Formula; Space group; Case; Theory; Lowest ω_opt(Γ) (< 0 if imaginary) [cm⁻¹]
TaNb2VN4; Pmm2; at 6 GPa; DFT-r2SCAN; 186.2